{"compound": "elementary step Si₂H₆_ad → 2 SiH₃_ad on Mo(110) with an O precoverage of 8.0 × 10¹⁴ atoms/cm²", "system": "lateral cell area: 1.12 nm²", "method": "RPBE//rev-vdW-DF2", "remark": "the layer rearranges into a higher form than its reference, and a lower one may exist; an adsorbed state may be short-lived", "reverse activation barrier from the separately adsorbed products [eV]": 0.95}